Simulation summary

Calculations on orthorhombic GeO$_{4}$Si [C222$_{1}$] ((010) plane strained biaxially by -0.5%) with DFT (PBEsol) yield a cell volume per atom of 14.5 Å3/atom.

Calculations on Ge3Sn3N8 [Pm] with r2SCAN meta-GGA (remark: doubtful) yield a hole conductivity effective mass (directional harmonic mean) of 2.586 m_0.

With MACE-MPA-0 (machine-learned potential), we obtain for tetragonal CCeMo$_{2}$Si$_{2}$ [P4/mmm] ((110) plane strained biaxially by +1%) a cell volume per atom of 16.4 Å3/atom.

Calculations on cubic AlOs$_{2}$Ta [Fm-3m] with r2SCAN+rVV10 yield a mean density of states in a window of roughly ±0.2 eV centred on E$_{F}$ of 0.028 states/eV per atom.

With DFT (PBEsol), we obtain for monoclinic ZrTiO$_{4}$ (zirconium titanate) [C2] (at the lattice parameters of ZrSnO$_{4}$) a conduction-band effective mass of 1.29 m_0.

With DFT-LDA, we obtain for GeZrO4 [Pmmn] (remark: doubtful) a hole conductivity effective mass (directional harmonic mean) of 1.369 m_0.

Calculations on rhombohedral SSbScTe$_{2}$ [R3m] with DFT-LDA yield a heat of formation of -0.87 eV per atom.

Calculations on rhombohedral HgTe$_{2}$Zn [R3m] ((0001) plane strained biaxially by -1%) with Stillinger-Weber (force field) yield a lowest ω$_{opt}$(Γ) (< 0 if imaginary) of 45.86 1/cm.